MgO, B at the Mg position / DFT-HSE06 (remark: this method missed its lab check on levels) / zero phonon line (hole capture at charge 0) 5.71 eV / relaxation energy (hole capture at charge 0) 1.93 eV / mean phonon energy (hole capture at charge 0) 84 meV / lower bound on the Huang Rhys factor (hole capture at charge 0) 22.9 / classical barrier to nonradiative capture (hole capture at charge 0) 1.84 eV / emission peak if radiative (hole capture at charge 0) 3.77 eV
rhombohedral LiNbO3 (R3c), W at the Nb position / r2SCAN with HSE06 band edges / zero phonon line (hole capture at charge 0) 4.23 eV / relaxation energy (hole capture at charge 0) 0.63 eV / mean phonon energy (hole capture at charge 0) 58 meV / lower bound on the Huang Rhys factor (hole capture at charge 0) 10.8 / classical barrier to nonradiative capture (hole capture at charge 0) 5.15 eV / emission width at 300 K (hole capture at charge 0) 0.50 eV
cubic perovskite SrTiO3, Mo at the Sr position / DFT-HSE06 (remark: a charge may not be stable) / zero phonon line (hole capture at charge +3) 2.01 eV / relaxation energy (hole capture at charge +3) 1.02 eV / mean phonon energy (hole capture at charge +3) 65 meV / lower bound on the Huang Rhys factor (hole capture at charge +3) 15.6 / classical barrier to nonradiative capture (hole capture at charge +3) 0.24 eV / emission peak if radiative (hole capture at charge +3) 0.99 eV
alpha-Al2O3, P at an interstitial site / DFT-HSE06 (remark: a lower state may be missing; not converged with the cell's size; this method missed its lab check on levels) / zero phonon line (electron capture at charge +4) 6.01 eV / relaxation energy (electron capture at charge +4) 2.58 eV / mean phonon energy (electron capture at charge +4) 80 meV / classical barrier to nonradiative capture (electron capture at charge +4) 1.13 eV / emission peak if radiative (electron capture at charge +4) 3.42 eV / emission width at 300 K (electron capture at charge +4) 1.12 eV